First-principles data

When Hf$_{2}$CN$_{4}$ in No. 164 is calculated with r2SCAN meta-GGA, the average linear thermal expansion coefficient at 300 K is 7.1 ppm/K, the mean coefficient of linear thermal expansion from 300 to 1000 K is 8.1 ppm/K, the mean linear CTE at 300 K (full QHA) is 7.4 ppm/K, the average Gruneisen parameter at 300 K is 1.63, the isochoric temperature derivative of pressure at 300 K is 3.7 MPa/K and the volumetric expansion from zero-point vibrations relative to the static lattice is 0.61 % of volume.